First-principles data

compound & symmetry & case & expt. & functional & remark & result \\
\hline
Na$_6$CSe & P$\bar{6}$m2, hexagonal & - & - & revTPSS & doubtful: it includes the strain energy of another functional's geometry & formation energy 0.08 eV per atom \\
hafnium niobium sulfide (Hf$_3$NbS$_8$) & P2/m, monoclinic & uniaxially strained by +3% along [010] & - & PBE & - & calculated band gap 0.00 eV \\
Ru$_5$Ga$_3$ intermetallic & Cmmm, orthorhombic & - & - & PBE & - & density of states within about 0.2 eV of the Fermi level 0.684 states/eV per atom; spin polarisation near the Fermi level -14.03 %; largest spin moment on one atom 1.389 μB \\
SnSi$_4$C$_3$Ge$_2$ & R3m, rhombohedral & - & - & WC & - & volume 15.5 Å³ per atom \\
Co$_2$PtAl intermetallic & Pmmm, orthorhombic & (100) in-plane biaxial strain of -1.6% & - & MACE-MPA-0 (machine-learned potential) & - & energy relative to the unstrained cell 8.552 meV/atom; mean in-plane stress, positive in tension -6.740 GPa \\
lead zirconium titanium oxide (Pb$_3$ZrTi$_2$O$_9$) & Cmm2, orthorhombic & - & - & PBE & - & formation energy -2.36 eV per atom \\
Sc$_2$CuS$_3$Se & P$\bar{6}$m2, hexagonal & - & - & PBEsol & doubtful: it includes the strain energy of another functional's geometry & formation energy -1.29 eV per atom \\
14H-silicon carbide & - & -3.6% biaxial strain in (0001), no Poisson relaxation & unstrained SiC (α, P63mc): electron mass = 0.6 m_e (averaged effective mass) & PBEsol & - & electron effective mass 0.51 electron masses \\
Mg$_3$HgSTe$_3$ & Pmm2, orthorhombic & - & - & vdW-DF2 & - & calculated band gap 1.29 eV \\
KTiOSe & Pmm2, orthorhombic & (100) in-plane biaxial strain of +1.5% & - & PBEsol & - & longest distance from O to its first shell of neighbours 1.914 Å; strain normal to the (100) plane -0.666 % \\
IrNi$_3$Ge$_2$Si$_2$ & Pm, monoclinic & (001) in-plane biaxial strain of +2% & - & RPBE & - & density of states within about 0.2 eV of the Fermi level 0.304 states/eV per atom \\
tantalum niobium carbide (Ta$_2$Nb$_5$C$_7$) & C2/m, monoclinic & C2/m ordering, 33% unlike pairs & - & PW91 & - & density of states within about 0.4 eV of the Fermi level 0.350 states/eV per atom \\